{"compound": "Rh(EtCp)(chd) adsorbed on Rh(211) precovered with 7.9 NH per nm²", "system": "1.78 nm² cell, chd: 1,3-cyclohexadiene", "method": "r²SCAN+rVV10//rev-vdW-DF2", "remark": "the same calculation in rev-vdW-DF2 missed its lab check on clean surfaces; an adsorbate's ring lies on the surface, and has nearly left its metal; the slab's lower magnetic state isn't used; it binds differently on the clean surface", "shift in adsorption energy vs. the clean surface (positive if weaker) [eV]": 2.85}
{"compound": "CH3CH(CH3)OH adsorbed on Ru(0001) precovered with 3.1 Me-amd per nm²", "system": "1.59 nm² cell, Me-amd: N,N'-dimethylacetamidinate", "method": "r²SCAN+rVV10//rev-vdW-DF2", "remark": "the same calculation in rev-vdW-DF2 missed its lab check on clean surfaces; the clean surface's cell may differ in width; it binds differently on the clean surface", "shift in adsorption energy vs. the clean surface (positive if weaker) [eV]": 0.64}